formula; symmetry; system; theory; remark; result
alpha-quartz GeO2; P3221; (0001) surface, 9.6 Å film; rev-vdW-DF2; -; electron affinity χ 5.08 eV
gahnite (ZnAl2O4); -; lithium-for-zinc substitution (Li_Zn), 1 out of 4; GGA-PBE; doubtful: the moment doesn't fit the electron count, so bands are partly filled on this k-mesh; "M_tot per cell 0.567 Bohr magnetons; maximum local spin moment 0.030 Bohr magnetons"